Simulation summary

## VMoC in P3m1, interstitial P
r2SCAN meta-GGA results
effective volume of one added phosphorus atom: 13.4 Å³
P-induced change in net cell magnetic moment (one atom added): 0.00 μB